Computed values

Calculations on CH3OH* on Al/Ni-terminated NiAl(110) with rev-vdW-DF2 yield a nearest-neighbour O_ads–Al_surf distance of 2.03 Å, a largest C-H bond length inside the adsorbate of 1.10 Å, an adsorbate C–O bond length of 1.46 Å and an adsorbate O–H bond length of 0.98 Å.
With rev-vdW-DF2, we obtain for CO2* on Al/Sc-terminated Al3Sc(111) a nearest-neighbour O_ads–Al_surf distance of 1.96 Å, a nearest-neighbour O_ads–Sc_surf distance of 2.22 Å, a nearest-neighbour C_ads–Al_surf distance of 1.95 Å, a nearest-neighbour C_ads–Sc_surf distance of 2.28 Å and a largest O-C bond length inside the adsorbate of 1.36 Å.
With r²SCAN+rVV10, we obtain for acetic acid adsorbed on amorphous Al2O3 with 7.2 F per nm² (coverage 0.90 per nm², intact) (remark: one small patch, and a learned potential made the glass; the surface is metastable, as it has a lower form) a shortest interfacial O-Al bond, adsorbate O to substrate Al of 1.87 Å, a min. d(H···F), H-bond with the adsorbed molecule's O-H as the donor of 1.73 Å, a largest change in C–O bond distance upon adsorption of -0.062 Å, a largest change in O–H bond distance upon adsorption of 0.024 Å and a maximum change in C–C bond length upon adsorption of -0.008 Å.